Q: What does TASK give for K2HfBr5I (I4mm) (remark: doubtful)?
A: The hole mass (harmonic mean over directions) is 0.974 m_e.

Task: estimate the r2SCAN meta-GGA result for ordered Pb2HgS2.5Se0.5 (P3m1) (remark: doubtful).
Answer: hole mass (harmonic mean over directions) 0.247 m_e

Task: estimate the DFT (PBEsol) result for lithium calcium silver chloride (LiCa2AgCl6) (R3) (remark: doubtful).
Answer: hole mass (harmonic mean over directions) 3.477 m_e

Task: estimate the DFT (PBEsol) result for Zn2ScPN4 (I-4).
Answer: hole mass (harmonic mean over directions) 1.381 m_e, shear modulus (Hill average) 70.54 GPa, Young's modulus (Hill average) 186.6 GPa, elastic constant C11 228.7 GPa and elastic constant C12 137.9 GPa

Q: What does DFT-LDA give for post-perovskite magnesium metagermanate (Cmcm) (biaxially strained by -1% in the (001) plane)?
A: The hole mass (harmonic mean over directions) is 1.706 m_e.

Task: estimate the HSE06+D3 result for C4H12F4O2Se2Sn2 (P-1) (under uniaxial strain of +1.2% in the [100] direction) (remark: doubtful: the cell may not be fully relaxed).
Answer: hole mass (harmonic mean over directions) 2.322 m_e, energy relative to the unstrained cell -0.109 meV/atom and uniaxial stress, positive in tension 0.135 GPa

Q: What does r2SCAN meta-GGA give for Sr3N2 (C2/m) (+3% uniaxial strain along [100])?
A: The hole mass (harmonic mean over directions) is 1.472 m_e, the energy relative to the unstrained cell is 2.048 meV/atom and the uniaxial stress, positive in tension is 1.041 GPa.

Task: estimate the DFT (PBEsol) result for tetragonal barium titanate (P4mm) (remark: doubtful).
Answer: hole mass (harmonic mean over directions) 1.181 m_e

Q: What does r2SCAN+D3(BJ) give for ordered GaTe0.25Se0.75 (Cm) (under uniaxial strain of +2.4% in the [010] direction)?
A: The hole mass (harmonic mean over directions) is 0.290 m_e, the energy relative to the unstrained cell is 3.717 meV/atom and the uniaxial stress, positive in tension is 1.921 GPa.

Task: estimate the DFT (PBEsol) result for Si3Ge7 (I-4m2) (remark: doubtful: the gap is so narrow that the bands may be inverted).
Answer: hole mass (harmonic mean over directions) 0.110 m_e

Q: What does TASK give for alpha-boron (R-3m)?
A: The hole mass (harmonic mean over directions) is 0.246 m_e.
Measurements on B (β-rhombohedral, R-3m) find a hole mass of 1.8 m_e.

Q: What does BEEF-vdW give for scandium gallium fluoride (Sc2GaF9) (P-3m1) (under uniaxial strain of -3.6% in the [0001] direction, other dimensions fixed) (remark: doubtful)?
A: The hole mass (harmonic mean over directions) is 3.228 m_e.

Task: estimate the r2SCAN meta-GGA result for RhC6N6H3 (P-31m) (in the CoC6N6H3 lattice) (remark: doubtful).
Answer: hole mass (harmonic mean over directions) 2.493 m_e

Task: estimate the r2SCAN+D3(BJ)-ATM result for C10H4Cl2N4Se4 (P21/c).
Answer: hole mass (harmonic mean over directions) 1.712 m_e

Q: What does mBJ give for lead zinc telluride (Pb3ZnTe4) (P-43m)?
A: The hole mass (harmonic mean over directions) is 0.500 m_e and the median energy of the optical transitions is 3.912 eV.

Q: What does DFT (PBEsol) give for yttrium gold copper oxide (YAu2Cu3O6) (C2/m) (remark: doubtful)?
A: The hole mass (harmonic mean over directions) is 2.289 m_e.

Task: estimate the DFT-LDA result for CuCd2AlTe4 (I-42m).
Answer: hole mass (harmonic mean over directions) 0.161 m_e

Task: estimate the vdW-DF3-opt1 result for tin zinc oxide (Sn2ZnO3) (P21/m).
Answer: hole mass (harmonic mean over directions) 0.842 m_e

Q: What does rSCAN give for AgBi2S3Cl (P21/m) (biaxially strained by -1% in the (001) plane)?
A: The hole mass (harmonic mean over directions) is 0.511 m_e.

Task: estimate the rVV10 result for C6H14O5 (C2) (pressure: 6 GPa) (remark: doubtful).
Answer: hole mass (harmonic mean over directions) 2.037 m_e

Q: What does r2SCAN+D3(BJ) give for C4H8N2O2Se (P-1) (+1.5% uniaxial strain along [010]) (remark: doubtful)?
A: The hole mass (harmonic mean over directions) is 3.893 m_e.

Q: What does DFT-LDA give for krypton (Fm-3m) (pressure: 8 GPa)?
A: The hole mass (harmonic mean over directions) is 0.819 m_e.

Task: estimate the HSE06 hybrid DFT result for SrSnTeO6 (P312) (remark: doubtful).
Answer: hole mass (harmonic mean over directions) 4.766 m_e

Q: What does DFT (PBEsol) give for Mg2PN3 (Cmc21) (biaxially strained by -1.2% in the (100) plane)?
A: The hole mass (harmonic mean over directions) is 1.141 m_e, the energy relative to the unstrained cell is 2.842 meV/atom and the mean in-plane stress, positive in tension is -3.355 GPa.

Q: What does DFT (PBEsol) give for Cs2LiYI6 (Fm-3m) (+1% uniaxial strain along [110]) (remark: doubtful)?
A: The hole mass (harmonic mean over directions) is 0.836 m_e.

Q: What does SCAN+rVV10 give for B6As5Sb (Cm) (+1% biaxial strain in the (001) plane)?
A: The hole mass (harmonic mean over directions) is 0.230 m_e.

Task: estimate the r2SCAN+rVV10 result for C10H6B2F4N4 (C2/m) (remark: doubtful).
Answer: hole mass (harmonic mean over directions) 2.236 m_e

Q: What does DFT-LDA give for ordered PbS0.5Se0.5 (R3m)?
A: The hole mass (harmonic mean over directions) is 0.214 m_e, the shear modulus (Hill average) is 22.38 GPa, the Young's modulus (Hill average) is 59.60 GPa, the elastic constant C11 is 78.30 GPa and the elastic constant C12 is 43.49 GPa.

Q: What does DFT (PBEsol) give for HP-clinoenstatite magnesium metasilicate (biaxially strained by +2% in the (100) plane) (remark: doubtful)?
A: The hole mass (harmonic mean over directions) is 2.881 m_e.

Q: What does r2SCAN meta-GGA give for Al7P6Sb (Cm)?
A: The hole mass (harmonic mean over directions) is 0.359 m_e.

Q: What does DFT (PBEsol) give for C3H9Br2ITe (C2/c) (remark: doubtful)?
A: The hole mass (harmonic mean over directions) is 5.061 m_e.

Task: estimate the DFT (PBEsol) result for Na3Cu3As2Se2S6 (P1) (on the lattice of Na3Cu3P2Se2S6) (remark: doubtful).
Answer: hole mass (harmonic mean over directions) 1.086 m_e